Simulation summary

According to r2SCAN, As2Co2CuO8 (#2) has an average volume per atom of 12.0 Å³ per atom.
According to MEAM (force field), Fe3Mn2Ni2 (#12) (remark: not the ground state) has an average volume per atom of 11.8 Å³ per atom.
According to r2SCAN, Co4Mn2TaV (#123) has an average volume per atom of 12.5 Å³ per atom.
At the LDA level, CaCu2O4Sr (#139) shows an average volume per atom of 11.9 Å³ per atom.